compound & space group & method & result \\
\hline
La3Mg2Au3Sn & Amm2 & r2SCAN & total DOS at the Fermi energy calculated with SOC 0.53 per eV per atom \\
Sn$_4$Cu$_9$Ba & I4/mcm, tetragonal & r2SCAN & total DOS at the Fermi energy calculated with SOC 0.18 per eV per atom \\
MoTi$_8$Sb$_2$ & Immm, orthorhombic & r2SCAN & total DOS at the Fermi energy calculated with SOC 0.63 per eV per atom \\
Ba3La3YTe8 & R-3m & r2SCAN+rVV10 & total DOS at the Fermi energy calculated with SOC 0.36 per eV per atom \\
Bi$_2$AuAs & R3m, rhombohedral & r2SCAN+rVV10 & total DOS at the Fermi energy calculated with SOC 0.37 per eV per atom \\
PtRh$_2$Mg$_3$ & P4/mmm, tetragonal & r2SCAN & total DOS at the Fermi energy calculated with SOC 0.37 per eV per atom; cohesive energy with SOC 4.08 eV atom⁻¹ \\
GaTaPt$_2$ & P4/mmm, tetragonal & r2SCAN & total DOS at the Fermi energy calculated with SOC 0.78 per eV per atom \\
Ba4UN4 & C2/m & r2SCAN+rVV10 & total DOS at the Fermi energy calculated with SOC 0.31 per eV per atom \\
Ba$_3$AsAt$_2$ & C2/m, monoclinic & r2SCAN+rVV10 & total DOS at the Fermi energy calculated with SOC 0.48 per eV per atom \\
AuPd$_8$Se$_2$ & Cm, monoclinic & r2SCAN & total DOS at the Fermi energy calculated with SOC 0.61 per eV per atom \\
CrPd9Sb2 & P4/mmm & r2SCAN & total DOS at the Fermi energy calculated with SOC 0.53 per eV per atom \\
Au$_5$Sc$_3$ & P-62m, hexagonal & r2SCAN & total DOS at the Fermi energy calculated with SOC 0.49 per eV per atom \\
Ru$_5$Ta & P-62m, hexagonal & r2SCAN & total DOS at the Fermi energy calculated with SOC 1.09 per eV per atom; cohesive energy with SOC 6.45 eV atom⁻¹ \\
Ag$_4$FrCl$_7$ & Immm, orthorhombic & r2SCAN+rVV10 & total DOS at the Fermi energy calculated with SOC 0.56 per eV per atom \\
Au$_6$RhTi$_2$ & C2/m, monoclinic & r2SCAN & total DOS at the Fermi energy calculated with SOC 0.46 per eV per atom \\
Bi$_2$Pd$_7$Ca & I4/mmm, tetragonal & r2SCAN & total DOS at the Fermi energy calculated with SOC 0.24 per eV per atom \\